DFT results

conversion of adsorbed NH₃ and adsorbed iodine into adsorbed NH₂ and adsorbed HI on Cu(111) by harmonic transition-state theory on rev-vdW-DF2 (remark: this method missed its lab check on barriers; only an estimate, as no saddle converged) => lg(k_f/s⁻¹) at 200 °C, site-normalised, unit coverages -8.8, lg(k_f/s⁻¹) at 300 °C, site-normalised, unit coverages -5.0, lg(k_f/s⁻¹) at 400 °C, site-normalised, unit coverages -2.4, log₁₀(k_−1/s⁻¹), reverse step, per site with θ = 1 for each reacting adsorbate, T = 300 °C 12.3
Al₃Sc, A step (close-packed, with a square microfacet) on the (111) surface, L12 structure, unreconstructed, one layer high, from the vicinal (223) surface with terraces 11.6 Å wide, lowest-energy edge termination in PBEsol at midway chemical potentials, whose least coordinated atom is Sc with 7 neighbours, with 0.33 more Sc atoms per period than the crystal and its terraces would have by r2SCAN+rVV10 on rescaled PBEsol geometries (remark: this method missed its lab check) => step formation energy per period at chemical potentials midway between the elemental limits 459 meV, formation energy per unit length of step edge (chemical potentials centered between the pure-element bounds) 79.5 meV/Å, step energy per repeat unit under Al-rich conditions (Δμ_Al = 0 relative to elemental Al) 784 meV, step energy per repeat unit under Sc-rich conditions (Δμ_Sc = 0 relative to elemental Sc) 133 meV
model 2 of the GeO₂/Ge(001) interface, Ge atom (bonded to 3 O at 1.72 to 1.95 Å and 1 Ge at 2.44 Å; 0.0 Å from the defect's centre; 0.2 Å into the amorphous GeO2 from the interface) at a Ge dangling bond (backed by two O and one Ge) (charge +1; 0.2 Å into the amorphous GeO2 from the interface) in a stack by PBEsol ΔSCF on HSE06 geometries (remark: atoms' shifts narrowly missed their lab check; one small model of the interface; includes this model's interface dipole) => Ge 2p BE shift (zero at the mean line inside defect-free Ge) 1.61 eV, initial-state component of the Ge 2p binding-energy shift, referenced to the average peak position inside the pristine germanium 0.66 eV, final-state component of the Ge 2p CLS (vs. defect-free Ge interior average) 0.95 eV
amorphous In-Ga-Zn oxide (In:Ga:Zn = 1:4:1), O atom (neighbours Ga at 1.88 Å (which has 5 O), Ga at 1.89 Å (5 O), Ga at 2.02 Å (5 O); H at 2.18 Å; 2.18 Å from the defect) at interstitial H (charge 0; as H on metal; nearest metals Zn at 2.0 Å, Ga at 2.1 Å, Ga at 2.6 Å, Ga at 2.9 Å and Ga at 3.2 Å) by DFT-r2SCAN (remark: a learned potential made the glass; this form is never the stable one in HSE06) => s-orbital spin population in the atom's PAW sphere 0.006 electrons, p-orbital spin population in the atom's PAW sphere 0.109 electrons
alpha-AlF3 (space group R-3c), Sb on Al's site by DD-RSH-CAM (remark: the host's gap may be too wide) => (+2/0) thermodynamic transition level above the valence band edge 7.64 eV, (+2/0) thermodynamic transition level below the conduction band edge 7.88 eV, (0/-2) thermodynamic transition level above the valence band edge 12.36 eV, (0/-2) thermodynamic transition level below the conduction band edge 3.15 eV, (-2/-3) thermodynamic transition level above the valence band edge 13.81 eV, (-2/-3) thermodynamic transition level below the conduction band edge 1.71 eV
α-cristobalite SiO2(101) with 4.9 single silanols per nm², Si atom (in H3O3Si; bonded to 2 H and O, and to O of the surface) of the adsorbed product of the step O-SiH3* + O3 → O-SiH2(OOOH)* (earlier: SiH3(NiPr2) binds at O-H and loses NiPr2 as HNiPr2), coverage 0.61 per nm² by r2SCAN+rVV10 (remark: the product may have lower forms) => shortest Si-H bond distance 1.47 Å, largest bonded Si–H distance 1.48 Å, d(Si–O) 1.67 Å, Si–O bond length to the surface 1.63 Å, z − z(top heavy atom of the adsorbate-free surface) 1.2 Å
P2O5-SiO2 glass with an atomic ratio Si:P of 8:1 (model composition Si₃₂P₄O₇₄), one HF molecule, lowest-energy solute site in one amorphous cell, centred 2.25 Å from the nearest atom of the solute-free host, minimum solute–host separation r(H–O) = 1.48 Å by PBE0-D3(BJ) on r2SCAN+rVV10 geometries (remark: not checked against measurements; the glass is a bond-switching model) => insertion energy (from the gas phase, negative when bound) -0.66 eV
Hf(NMe2)4 adsorbed on bare monoclinic HfO2(001), adsorbed as the whole molecule, 0.95 per square nanometre by RPA@PBEsol//r2SCAN+rVV10 (remark: not checked against measurements; partly dissociated, with a bond stretched by over 18%; the clean slab may have lower forms) => adsorption energy, defined as E(adsorbate/surface) − E(surface) − E(free adsorbate) -4.91 eV